Calculated properties

compound, system, theory, remark, "core-level C 1s binding-energy shift (relative to C bonded to 2 H, C and Si in gaseous Si(nPr)Cl3) [eV]"
am-SiO₂ with a surface OH concentration of 4.1 per nm², "C atom (in C3H7ClSi; bonded to 2 H, C and Si) of the adsorbed product of the step O-H* + O-Si(nPr)Cl2* → (O)2Si(nPr)Cl* + HCl (earlier: Si(nPr)Cl3 binds at O-H and loses Cl as HCl), at a coverage of 0.69/nm²", HSE06 ΔSCF on r²SCAN+rVV10 geometries, "not checked against measurements; one small patch, and a learned potential made the glass; the surface is metastable, as it has a lower form; the product may have lower forms", -0.40